Simulation summary

formula & symmetry & case & functional & remark & result \\
\hline
Mg/Hf co-doped zinc-blende AlN (16.7% Mg and 16.7% Hf, as fractions of cation sites) & - & unstressed, disorder represented by a single Al$_{32}$Mg$_{8}$Hf$_{8}$N$_{48}$ quasirandom cell & r²SCAN+rVV10 & the same calculation in HSE06 missed its lab check & calculated E$_{gap}$ (counting any defect levels) 2.54 eV \\
the reaction cyclo[C(CCH3)CCHCHCH]* → cyclo[CCCHCHCH]* + CH3C* on Si-terminated CoSi2(111) & - & - & harmonic transition-state theory on rev-vdW-DF2 & this method missed its lab check on barriers & log10 of the forward rate constant in s⁻¹ at 200 °C -0.1; log10 of the forward rate constant in s⁻¹ at 300 °C 2.3; log10 of the forward rate constant in s⁻¹ at 400 °C 3.9; common logarithm of the rate constant of the back reaction in s⁻¹ per site, at 300 °C and unit coverages 8.6 \\
oxygen vacancy (V_O) close to the interface between amorphous SiO$_{2}$ and amorphous InGaZnO$_{4}$ (model 2) & - & 1.8 Å into the amorphous SiO2 from interface 1, total charge 0, reaction: among the atoms of Si-Si + H2S, a step that breaks In-O, In-O, In-O, Zn-O, O-H, Si-S and S-H and forms Ga-O, In-O, In-O, In-O, In-O, In-S, Zn-S, Zn-O, O-H, Si-S and Si-H & r²SCAN+rVV10 & one path at one site in one model; may include a change elsewhere in the stack; not checked against measurements & ΔE$_{FS}$ vs. neutral site + H$_{2}$S(g) -3.72 eV \\
amorphous SiO2 with 4.1 OH per nm² & - & etch step (*O)Si(OH)3 + HF(g) → *OH + SiF(OH)3(g) (HF breaking the last Si-O back bond; once the site has reacted with 2 H2O), at the Si that starts bonded to O at 1.61, O at 1.61, O at 1.63 and O at 1.65 Å, whose 1.63 Å bond breaks, 1.45 nm² cell & HSE06-D3(BJ)//r²SCAN+rVV10 with a ωB97M-V cluster correction & not checked against measurements; one patch of a glass that a learned potential made; one site of one small amorphous model; the surface is metastable, as it has a lower form & adsorption energy ΔE$_{ads}$ of the unreacted species (more negative = more strongly bound) -0.63 eV; relative energy of the separated products (separated reactants = 0) 0.31 eV; reaction energy from separated reactants to adsorbed products -0.75 eV; E$_{des}$ of the gaseous product 1.06 eV \\
the gas-phase dissociative electron attachment e⁻ + Si(tBu)F2 → SiF2 + tBu⁻ & - & - & PBE0-D3(BJ)//ωB97X-D3(BJ) & not checked against measurements & E$_{th}$ (thermochemical, 0 K) 1.71 eV \\
wurtzite GaN & P63mc & Au on Ga's site, charge +1, 3 unpaired electrons, no free-carrier scattering, averaged over directions & PBEsol (partly with r²SCAN force constants) + T-matrix and Boltzmann transport & the same calculation in r2SCAN missed its lab check on dopants that give free carriers; the defect's scattering is probably a little low; leaves out scattering by the defect's spin or reorientation; from a small supercell, whose images affect the defect strongly & lattice thermal conductivity (LTC) with 1 × 10^17 defects/cm^3 at room temperature 222 W m⁻¹ K⁻¹; phonon thermal conductivity at room temperature and a defect density of 1 × 10¹⁸ cm⁻³ 211 W m⁻¹ K⁻¹; 300 K lattice thermal conductivity at a defect density of 1E19 cm-3 171 W m⁻¹ K⁻¹; phonon thermal conductivity at room temperature and a defect density of 1 × 10²⁰ cm⁻³ 84.9 W m⁻¹ K⁻¹; lattice part of the thermal conductivity at room temperature with 1 × 10²¹ defects per cm³ 25.9 W m⁻¹ K⁻¹ \\
reaction CpH* → (Cp)* + H* on Rh(111) precovered with 7.9 CO per nm² & - & surface cell area 1.01 nm² & r²SCAN+rVV10//rev-vdW-DF2 & the same calculation in rev-vdW-DF2 missed its lab check on clean surfaces' barriers; the slab's lower magnetic state isn't used & forward barrier E$_{a}$,fwd, referenced to the adsorbed reactant 0.24 eV; E$_{a}$,rev (from separately adsorbed products) 0.82 eV; difference in gas-referenced transition-state energy between the covered and clean surfaces (covered − clean) 0.24 eV \\
bare W(110) substrate & - & ordered monolayer of the alcohol C8H18O (R-OH → RO* + ½ H2, R = octyl), coverage 3.54 molecules nm⁻², 1 per surface cell & r²SCAN+rVV10 on rev-vdW-DF2 geometries & not checked against measurements & monolayer formation energy per molecule from the uncoated substrate and the vapor (negative values favorable) -2.26 eV; bare-substrate work function 5.01 eV \\
3C-SiC & F-43m & Ga on C's site, charge -1, no free-carrier scattering, 1e20 defects/cm³ & r²SCAN + T-matrix and Boltzmann transport & this method missed its lab check on dopants that give free carriers; the defect's scattering is probably a little low; may not be converged in the phonon mesh & phonon heat conductivity at a temperature of 200 K 302 W m⁻¹ K⁻¹; phonon heat conductivity at a temperature of 400 K 168 W m⁻¹ K⁻¹; phonon heat conductivity at a temperature of 600 K 120 W m⁻¹ K⁻¹ \\
initially bare Al(110), after adsorbing 17.8 N per nm² & - & removal of one surface atom as Al(g), 0.90 nm² cell & r²SCAN+rVV10 & not checked against measurements; a rebuilt layer, which a real surface needn't reach; an upper bound & removal energy of the most easily removed site found, with surface species providing any ligands 4.31 eV \\
Σ11 (332)[1-10] symmetric tilt grain boundary in L12 Al3Sc & - & - & DFT (PBEsol) & not checked against measurements; a lower structure may exist; may depend on the cell's size & W$_{sep}$ 2.18 J m⁻² \\
the gas-phase reaction Si(OCH3)3(CH2CH2CH3) + Si(CH3)(OSiH3)3 → Si(CH3)(OCH3)2(CH2CH2CH3) + Si(OCH3)(OSiH3)3 & - & second reactant: a molecular model of a methyl; surface modeled: a low-k organosilicate & ωB97M-V//ωB97X-D3(BJ) & not checked against measurements & ΔH‡(298 K) relative to separated reactants on the singlet surface 196.5 kJ mol⁻¹ \\
Si solute at the Σ5(210)[001] STGB in bcc Mo & - & Mo-site substitution, d = 0.3 Å from the GB plane, GB area per solute 0.89 nm² & DFT (r2SCAN) & this method missed its lab check & E$_{seg}$ relative to a substitutional site in bulk Mo (negative if bound) -1.40 eV \\
β-silicon nitride & - & Al substituting for Si, defects of charge -1 at 1×10²⁰ cm⁻³, no scattering by free electrons or holes, mean over crystal directions & r²SCAN + T-matrix and Boltzmann transport & this method missed its lab check on dopants that give free carriers; the defect's scattering is probably a little low; this method makes the pure crystal's conductivity far too high & lattice thermal conductivity at room temperature with defect scattering from force-constant changes only 162 W m⁻¹ K⁻¹ \\
ZB gallium arsenide & - & H interstitial defect & hybrid DFT (HSE06) & - & minimum H–As interatomic distance in charge state +1 1.51 angstrom \\
wurtzite AlN with La on 8.33% of the cation sites, with the dopants filling whole columns along c & - & stress-free, Al44La4N48 cell, uniform polarization reversal through the layered hexagonal structure & DFT (PBEsol) & not checked against measurements & ΔE$_{sw}$ (switching barrier) 260.1 meV per formula unit; ΔE between final and initial polarization states, E$_{final}$ − E$_{initial}$, with dopants kept on their original sites 0.0 meV per formula unit; P$_{s}$ along c (ΔP/2) 128.9 μC/cm2 \\
reaction Mo((CH3)3CN)2(NH3)* → Mo((CH3)3CN)(NH3)* + (CH3)3CN* on Mo/N-terminated β-Mo2N(001) & - & - & harmonic transition-state theory on r²SCAN+rVV10//rev-vdW-DF2 & the same calculation in rev-vdW-DF2 missed its lab check on barriers; the program warned about an electronic state & log10 of the forward rate constant in s⁻¹ at 200 °C -2.7; log10 of the forward rate constant in s⁻¹ at 300 °C -0.1; log10 of the forward rate constant in s⁻¹ at 400 °C 1.8; common logarithm of the rate constant of the back reaction in s⁻¹ per site, at 300 °C and unit coverages 5.2 \\
gas-phase abstraction from SiH$_{3}$N(CH$_{3}$)$_{2}$ by atomic oxygen to form SiH$_{2}$N(CH$_{3}$)$_{2}$ and OH & - & - & ωB97M-V on a saddle from the learned potential OrbMol-v2 & not checked against measurements; DFT didn't confirm this saddle & transition-state electronic energy relative to the separated reactants (triplet path) -7.6 kJ/mol \\
TiO$_{2}$:Ga,Cl (α-PbO$_{2}$ structure, 2 Ga_Ti and 2 Cl_O per cell of 8 f.u.) & - & lowest-energy configuration found, zero stress, space group P1 & HSE06 on r²SCAN+rVV10 geometries & not checked against measurements; the α-PbO2-type cell is partly reconstructed; the α-PbO2-type cell's phonons weren't tested & calculated E$_{gap}$ 3.93 eV \\
(2×1)-reconstructed Si(001) with all other surface sites left bare & - & band of the Ge-H stretch of GeH bonded to Ge and two Si (one mode per cell) at the reacting site before the step Cl* + H* → HCl(g) (at the two atoms of one dimer (Ge-Cl and Ge-H)), cell area 2.4 nm² & DFT (PBEsol) & not checked against measurements & IR intensity per cell with the field normal to the surface 14 km/mol \\
a-In-Ga-O (cation ratio In:Ga = 1:5) & - & Ga atom (neighbours O at 1.77, 1.84 and 1.93 Å; nearest metal Ga at 2.82 Å; 1.97 Å from the defect) with the most spin in its sphere at an O vacancy (charge +1; the missing O was bonded to 1 In and 2 Ga; nearest metals Ga at 1.5 Å, Ga at 2.0 Å, In at 2.5 Å, Ga at 3.3 Å and Ga at 3.6 Å) & DFT (r2SCAN) & a learned potential made the glass; this form is never the stable one in HSE06 & s-projected atomic spin population (PAW sphere) 0.066 electrons; p-electron spin moment of the atom within its PAW sphere 0.093 electrons; atomic d spin population ρ$_{d}$ within the PAW radius 0.011 electrons \\
short-circuited SrRuO$_{3}$/PbTiO$_{3}$/SrRuO$_{3}$ (001) capacitor with a tetragonal P4mm film and RuO$_{2}$-terminated electrodes & - & 17 cation planes thick, ending in PbO, cubic perovskite SrRuO3 strained to fit the film, abrupt single-domain model, with Sr in place of all the outermost cations at its top interface & TASK on r²SCAN+rVV10 geometries & not checked against measurements; carriers spilled into the film in r2SCAN+rVV10, so barriers and fields reflect a pinned band edge, not the interface; sensitive to spin; a band edge is near the Fermi level in r2SCAN+rVV10, so carriers may spill into the film; such voltages were far off in lab checks, mostly with the wrong sign & built-in voltage V$_{bi}$ (top minus bottom electron barrier, D = 0) -0.03 V \\
Pca2_1 ZrO$_{2}$ (101) slab in vacuum (8 cation layers) & - & c as the polar axis, O exchanged for F on the negative surface and F⁻ adsorbed on the positive surface, 1 of each per 1×2 cell of area 74 Å² & PBEsol on r²SCAN+rVV10 geometries & not checked against measurements; includes the effect of the field from its faces' net charge & surface excess energy per unit area, averaged over the top and bottom surfaces and referenced to the crystal and free HF and H$_{2}$O at 0 K 1.275 J m⁻²; relative energy ΔE with the bulk m-phase (P21/c) and isolated HF and H$_{2}$O at 0 K as reference states 421.0 meV per cation; total-energy change from the pristine slab per charge pair introduced at the surfaces, with HF as reactant and H$_{2}$O as product (negative = exothermic) -4.714 eV \\
rock-salt MgO with 8 Sr for Mg in 16 formula units & - & one quasi-random cell, stress-free & DFT-LDA & not checked against measurements & energy relative to 0.5 rock-salt MgO + 0.5 rock-salt SrO 399.1 meV per formula unit \\